Calculations on the InP0.0625Sb0.9375–Cd0.5625Mg0.4375Te heterointerface on a (110) MgTe substrate with HSE06 + spin-orbit coupling yield a valence band lineup (first layer measured from the second layer) of 1.04 eV, a calculated energy gap of the first layer of 0.0630 eV and a calculated energy gap of the second layer of 1.97 eV.